With LAK on r2SCAN geometries, we obtain for an O atom (bonded to 3 In at 2.05 to 2.09 Å) in amorphous InGaZnO_x (In/Ga/Zn molar ratio 10/1/1) (quenched structure 2, no defects) (remark: such values missed their lab check; a learned potential made the glass) a NQCC C_Q for ¹⁷O of 4.60 MHz.